PBE0-D3(BJ)//ωB97X-D3(BJ) predicts that gaseous Fe(cod)⁻ (quartet, anion of: (1,5-cyclooctadiene)iron) (remark: the doublet is spin-contaminated, so the true gap may differ much; a ground state's spin is unsure; more diffuse functions might bind the anion more) has an electronic energy of the S = 1/2 state relative to the S = 3/2 state of 0.13 eV.
GGA-PBEsol gives polar orthorhombic (Pca21) ZrO2 with Ho on 18.8% of the cation sites and compensating vacancies on 4.69% of the O sites (fully relaxed, single Zr26Ho6O61 SQS) (remark: not checked against measurements; the polar phase is strongly distorted; a more distorted form of the stress-free polar phase is lower) an a lattice parameter of 5.227 Å, a b of 5.115 Å and a cell length c of 5.151 Å.
HSE06-D3(BJ)//r2SCAN+rVV10 predicts that the etch step (*O)3Si(OH) + HF(g) + NH3(g) → (*O)2SiF(OH) + *OH + NH3(g) (HF breaking the Si-O back bond, with NH3 as the proton's relay) on α-quartz SiO2(10-10) with 7.6 vicinal silanols per nm² (1.31 nm² cell) (remark: not checked against measurements; a proton is already shared or passed in the adsorbed state) has a pre-reaction coadsorption energy of the two molecules (negative values indicate binding) of -1.73 eV.
LAK on r2SCAN geometries predicts that an O atom (bonded to 2 Ga and 1 Zn; 3.71 Å from the defect) at an O vacancy holding one H (charge -1; as H on metal; the missing O was bonded to 3 Ga; nearest metals Ga at 1.8 Å, Ga at 1.8 Å, Ga at 1.9 Å, Zn at 3.6 Å and Ga at 3.6 Å) in Ga-Zn-O in the amorphous phase (Ga:Zn at. ratio 5:1) (remark: such values missed their lab check; a learned potential made the glass; metals trap two of the electrons) has a ¹⁷O quadrupole coupling constant (C_Q) of 4.81 MHz.
r2SCAN meta-GGA predicts that the F-decorated V_N near the interface between Al2SiO5 and GaN(0001) (0.8 Å deep in GaN, interface 2, N-face (000-1) GaN/Al2SiO5) (remark: one site in one model; one charge is only metastable; includes a wider rearrangement of the stack; the same calculation in HSE06 missed its lab check) has a defect transition level (+2/+1) above E_V of GaN of 2.92 eV.
r2SCAN meta-GGA predicts that a fluorine atom occupying an oxygen lattice site next to a barium atom occupying a hafnium lattice site in monoclinic hafnium dioxide [P2_1/c] (charge -1, on the O site with 3 Hf at 2.04 to 2.14 Å, atom: Hf with 6 O at 2.04 to 2.21 Å and 1 F at 2.05 Å, 2.1 Å from the defect) has a ground-state q_Bader(Hf) of 2.65 e and a defect-induced change in the Bader charge on hafnium of 0.00 e.
r2SCAN + T-matrix and Boltzmann transport gives an iron atom occupying a carbon lattice site in 3C-carborundum (1 × 10²⁰ defects per cm³ in the +3 charge state, 3 unpaired spins each, iron displaced to an interstitial-like position next to its vacated site, excluding scattering by free carriers) (remark: this method missed its lab check on dopants that give free carriers; the defect's scattering is probably a little low; leaves out scattering by the defect's spin or reorientation) a mean defect-induced phonon scattering rate at 2 THz of 0.73 ns⁻¹, a mean defect-induced phonon scattering rate at 3 THz of 6.7 ns⁻¹, a mean defect-induced phonon scattering rate at 4 THz of 150 ns⁻¹, a mean defect-induced phonon scattering rate at 6 THz of 210 ns⁻¹, a mean defect-induced phonon scattering rate at 8 THz of 230 ns⁻¹ and a mean defect-induced phonon scattering rate at 12 THz of 180 ns⁻¹.
HSE06 on r2SCAN geometries predicts that an O atom (bonded to 3 In; 3.12 Å from the defect) at an O vacancy holding two H (charge 0; as two H on metals; the missing O was bonded to 2 In, 1 Ga and 1 Zn; nearest metals Zn at 2.1 Å, In at 2.2 Å, Ga at 2.3 Å, In at 2.4 Å and In at 3.3 Å) in amorphous InGaZnO_x (In/Ga/Zn molar ratio 1/2/1) (remark: such values missed their lab check; a learned potential made the glass) has a ¹⁷O quadrupole coupling constant (C_Q) of 4.93 MHz.
r2SCAN+rVV10 gives MoCl5 on the bare GaN(10-10) surface (adsorbed without dissociation, 1.01/nm²) (remark: not checked against measurements; partly dissociated, with a bond stretched by over 18%; at best metastable, as a reacted form is lower in r2SCAN+rVV10) an adsorption energy, defined as E(adsorbate/surface) − E(surface) − E(free adsorbate) of -4.64 eV.
ωB97X-D3(BJ) gives the MoI4 + H2O2 → Mo(OOH)I3 + HI protolysis transition state in the gas phase (reaction path with spin multiplicity 3) an imaginary frequency magnitude of 794 cm-1, a net Hirshfeld charge on the first reactant moiety of -0.04 e and a net spin population (α − β) on the first reactant moiety of 1.96.
r2SCAN+rVV10 gives a single Ti adatom on bare wurtzite ZnO(10-10) (remark: this method missed its lab check on metal adatoms; the adatom is metastable, as it's lower once it enters or rearranges the surface; may depend on the cell and k-mesh) an adsorption energy referenced to the isolated gas-phase atom (negative if bound) of -4.259 eV.
PBEsol on HSE06 geometries gives a palladium atom occupying an aluminum lattice site in w-aluminium nitride (charge +2, spin 1/2, about Cs symmetry, nucleus: N with 3 Al at 1.90 to 1.95 Å and 1 Pd at 1.98 Å, 1.98 Å from the atom with the most spin, mean of 2 alike) a ¹⁴N Fermi contact hyperfine constant of 9.67 MHz, an axial part b of the ¹⁴N hyperfine interaction (A∥ = a_iso + 2b) of 10.6 MHz, a ¹⁴N NQCC of 3.22 MHz and a Voronoi spin population of the atom of 0.205 electrons.
r2SCAN+rVV10 predicts that Si(111)-F surface with 6.9 nm⁻² of additional adsorbed F on top of one F per top Si atom (surface area of 1.15 nm² per cell) (remark: a rebuilt layer, which a real surface needn't reach; this method missed its lab check on level shifts) has a shift of the vacuum level from the unmodified surface, relative to the potential deep in the slab of -0.13 eV.
binary-encounter-Bethe (BEB) theory on G0W0 levels//ωB97X-D3(BJ) gives gaseous Ni(NH2) (name: amidonickel) (remark: not checked against measurements) a total electron-impact ionization cross section at the peak of 7.90 Å² and an electron energy E_max at peak ionization cross section of 94 eV.
r2SCAN meta-GGA gives an O atom (bonded to 2 In and 1 Ga; 2.77 Å from the defect) at interstitial H (charge +1; as a hydroxyl; nearest metals In at 2.6 Å, Zn at 2.7 Å, In at 2.7 Å, Ga at 2.7 Å and In at 3.0 Å) in amorphous In-Ga-Zn oxide (In:Ga:Zn = 2:1:2) (remark: such values missed their lab check; a learned potential made the glass) a ¹⁷O quadrupole coupling constant (C_Q) of 4.94 MHz and an electric field gradient asymmetry parameter of 0.31.
r2SCAN on r2SCAN+rVV10 geometries gives the adsorbed product of the step OMe* → O* + CH3* (earlier: OMe is adsorbed alone) on clean Co(0001) surface (adsorbate coverage of 1.19 per nm²) (remark: the product may have lower forms) a work function after adsorption of 4.77 eV.